Simulation summary

Q: What does r²SCAN give for a Ru-on-Bi substitution (Ru_Bi) in tetragonal Bi2O2Se [I4/mmm] (1 in 18) (remark: doubtful: the run may have ended in a false, metastable or unconverged electronic or spin state)?
A: The net magnetic moment of the simulation cell (spin only) is 1 μB and the maximum atom-resolved spin moment is 0.989 μB.

Q: What does GGA-PBEsol give for the (010) face of orthorhombic FePt3Cu2 [Cmmm] (17.5 Å film)?
A: The electronic density of states near the Fermi level (within about 0.2 eV) is 0.681 states/eV per atom, the spin polarisation near the Fermi level is -37.36 % and the maximum atom-resolved spin moment is 3.320 μB.